DFT results

Formula, Space group, System, Theory, Result
4H-ZnS, -, "+3.6% biaxial strain in the (0001) plane, other dimensions held", PET-OMat-S (machine-learned potential), strain-induced change in total energy 25.41 meV per atom; avg. in-plane stress (+ = tension) 5.122 GPa
cubic Na₂KSb, "Fm3̄m, no. 225", +0.8% biaxial strain in the (001) plane, LDA, strain-induced change in total energy 0.313 meV per atom; avg. in-plane stress (+ = tension) 0.317 GPa
monoclinic SnPbSSe, "P2/m, no. 10", +1.6% biaxial strain in the (010) plane, SOGGA, strain-induced change in total energy 4.246 meV per atom; avg. in-plane stress (+ = tension) 1.655 GPa
tetragonal Al₂NP, "P4̄m2, no. 115", -1.6% uniaxial strain along [100], LDA, strain-induced change in total energy 1.462 meV per atom; longitudinal stress in uniaxial tension (+) or compression (−) -1.987 GPa; orientationally averaged unscreened plasma frequency 1.918 eV; ρ_0λ averaged over transport directions 62.44 10⁻¹⁶ Ω m²
tetragonal HgAg₂GeTe₄, "I4̄, no. 82", -1.5% biaxial strain in the (001) plane, LDA, strain-induced change in total energy 1.997 meV per atom; avg. in-plane stress (+ = tension) -0.700 GPa
ZrPtSn, F-43m, "+3% uniaxial strain along [001], other dimensions held", r2SCAN, strain-induced change in total energy 12.98 meV per atom; longitudinal stress in uniaxial tension (+) or compression (−) 6.221 GPa
hexagonal TiBaAs₂, "P6₃/mmc, no. 194", +2.4% biaxial strain in the (0001) plane, SevenNet-0 (machine-learned potential), strain-induced change in total energy 6.204 meV per atom; avg. in-plane stress (+ = tension) 1.607 GPa
Zn2Ga3AlO8, R-3m, "+3% biaxial strain in the (0001) plane, other dimensions held", SevenNet-l3i5 (machine-learned potential), strain-induced change in total energy 23.31 meV per atom; avg. in-plane stress (+ = tension) 11.05 GPa
cubic PtHfSi, "F4̄3m, no. 216", "+2% uniaxial strain along [001], other dimensions held", PBEsol, strain-induced change in total energy 4.835 meV per atom; longitudinal stress in uniaxial tension (+) or compression (−) 4.637 GPa
orthorhombic SnAlMn, "Pnma, no. 62", "+1.6% biaxial strain in the (001) plane, other dimensions held", PET-OMat-S (machine-learned potential), strain-induced change in total energy 5.833 meV per atom; avg. in-plane stress (+ = tension) 3.927 GPa
hexagonal ZnTe, "P6₃mc, no. 186", +1.8% shear strain between [1-100] and [11-20], CHGNet 0.3.0 (machine-learned potential), strain-induced change in total energy 0.197 meV per atom; shear stress σ_s 0.128 GPa
hexagonal BiNaK₂, "P6₃/mmc, no. 194", -1% biaxial strain in the (0001) plane, r2SCAN-L, strain-induced change in total energy 2.000 meV per atom; avg. in-plane stress (+ = tension) -0.352 GPa
tetragonal CuAg₂SbTe₄, "I4̄2m, no. 121", -1% uniaxial strain along [100], PET-OMAD-S (machine-learned potential), strain-induced change in total energy 0.180 meV per atom; longitudinal stress in uniaxial tension (+) or compression (−) -0.179 GPa
trigonal PbMg₂S₃, "P3̄m1, no. 164", -1% biaxial strain in the (0001) plane, PET-OMAD-S (machine-learned potential), strain-induced change in total energy 1.619 meV per atom; avg. in-plane stress (+ = tension) -1.300 GPa
MgCO3, P321, "+2% uniaxial strain along [0001], other dimensions held", MS0, strain-induced change in total energy 1.561 meV per atom; longitudinal stress in uniaxial tension (+) or compression (−) 3.307 GPa
AlB4N5, I-4m2, -0.75% biaxial strain in the (001) plane, GFN1-xTB (tight binding), strain-induced change in total energy 1.569 meV per atom; avg. in-plane stress (+ = tension) -4.910 GPa
L12 Co₃Ta, "Pm3̄m, no. 221", "+1.5% biaxial strain in the (001) plane, other dimensions held", EAM (force field), strain-induced change in total energy 8.118 meV per atom; avg. in-plane stress (+ = tension) 6.803 GPa
monoclinic Al₂Cu₂SeS₃, "C2, no. 5", "+2% uniaxial strain along [010], other dimensions held", r2SCAN, strain-induced change in total energy 2.672 meV per atom; longitudinal stress in uniaxial tension (+) or compression (−) 2.206 GPa
orthorhombic CN, "Pnnm, no. 58", "+2.4% biaxial strain in the (010) plane, other dimensions held", PBEsol, strain-induced change in total energy 22.54 meV per atom; avg. in-plane stress (+ = tension) 23.42 GPa
monoclinic Mg₂SrCs₂S₄, "C2/m, no. 12", +0.8% biaxial strain in the (001) plane, PBEsol+D3(BJ), strain-induced change in total energy 0.851 meV per atom; avg. in-plane stress (+ = tension) 0.557 GPa
triclinic TiZnO₃, "P1̄, no. 2", "+2% biaxial strain in the (001) plane, other dimensions held", r2SCAN, strain-induced change in total energy 6.672 meV per atom; avg. in-plane stress (+ = tension) 3.677 GPa
orthorhombic Al₃BP₃As, "Pmm2, no. 25", +1% biaxial strain in the (001) plane, GFN1-xTB (tight binding), strain-induced change in total energy 1.366 meV per atom; avg. in-plane stress (+ = tension) 1.136 GPa
marcasite-type RuAs2, Pnnm, +1% uniaxial strain along [001], PET-OMat-S+D3(BJ) (machine-learned potential), strain-induced change in total energy 1.105 meV per atom; longitudinal stress in uniaxial tension (+) or compression (−) 2.046 GPa
orthorhombic GaLiSeS, "I2₁2₁2₁, no. 24", +1.5% biaxial strain in the (001) plane, r2SCAN, strain-induced change in total energy 1.262 meV per atom; avg. in-plane stress (+ = tension) 0.611 GPa
Mg3ZnO4, P4/nmm, -1.5% biaxial strain in the (001) plane, rigid-ion Morse (force field), strain-induced change in total energy 4.665 meV per atom; avg. in-plane stress (+ = tension) -5.507 GPa
tetragonal Ir₂LaB₂N, "I4/mmm, no. 139", +1.6% uniaxial strain along [001], SevenNet-0 (machine-learned potential), strain-induced change in total energy 1.961 meV per atom; longitudinal stress in uniaxial tension (+) or compression (−) 3.010 GPa
zinc-blende MgSe, F-43m, -1.2% biaxial strain in the (111) plane, MACE-MPA-0 (machine-learned potential), strain-induced change in total energy 2.314 meV per atom; avg. in-plane stress (+ = tension) -1.154 GPa
Al3P2Sb, I-4m2, +2% biaxial strain in the (001) plane, PET-OMat-S (machine-learned potential), strain-induced change in total energy 5.530 meV per atom; avg. in-plane stress (+ = tension) 1.842 GPa
Cd5HgSe4Te2, P3m1, +4.5% uniaxial strain along [11-20], GAM, strain-induced change in total energy 6.146 meV per atom; longitudinal stress in uniaxial tension (+) or compression (−) 1.413 GPa
hexagonal diamond Si, -, -1% biaxial strain in the (11-20) plane, spline MEAM (force field), strain-induced change in total energy 2.494 meV per atom; avg. in-plane stress (+ = tension) -1.961 GPa
tetragonal ordered CaS₀.₅Se₀.₅, "P4/mmm, no. 123", +1.5% biaxial strain in the (001) plane, PET-OMat-S+D3(BJ) (machine-learned potential), strain-induced change in total energy 4.489 meV per atom; avg. in-plane stress (+ = tension) 1.945 GPa
rhombohedral KFrI₂, "R3̄m, no. 166", -1.5% biaxial strain in the (0001) plane, BEEF-vdW, strain-induced change in total energy 1.046 meV per atom; avg. in-plane stress (+ = tension) -0.191 GPa